formula	symmetry	method	electron occupation of the 3d subshell per manganese atom	centroid of the occupied Mn 3d PDOS (E$_{VBM}$ = 0) [eV]	electron occupation of the 3d subshell per iron atom	centroid of the occupied Fe 3d PDOS (E$_{VBM}$ = 0) [eV]	electron occupation of the 2p subshell per oxygen atom	centroid of the occupied O 2p PDOS (E$_{VBM}$ = 0) [eV]
MnFe$_{3}$O$_{5}$	Cmcm, no. 63	r²SCAN+U	5.2	-3.12	5.8	-5.65	5.2	-4.15